Formula & System & Method & Remark & Result \\
\hline
initially clean Ge(100)-p(2×2) (asymmetric dimers) with 7.8 F/nm² added & recoil ejection of F from the surface, fluorine at the very top of the slab, attached through 1 F–Ge bond, recoiling perpendicularly outward, 0 K, 1.28 nm² cell & r2SCAN molecular dynamics & not checked against measurements & outward kinetic energy left to the F once it has escaped (estimated after a recoil of 5.425 eV) 0.10 eV; outward kinetic energy left to the F once it has escaped (estimated after a recoil of 7.254 eV) 2.10 eV \\
fluorinated α-Al2O3(0001), with 15.3 bridging F per nm², then modified (O replaced by 2 F: 0.7 per nm²) & recoil ejection of F from the surface, fluorine at the very top of the slab, attached through 1 F–Al bond, recoiling perpendicularly outward, 0 K, 1.37 nm² cell & r2SCAN molecular dynamics & not checked against measurements & outward kinetic energy left to the F once it has escaped (estimated after a recoil of 8.38 eV) 0.10 eV; outward kinetic energy left to the F once it has escaped (estimated after a recoil of 10.15 eV) 2.33 eV \\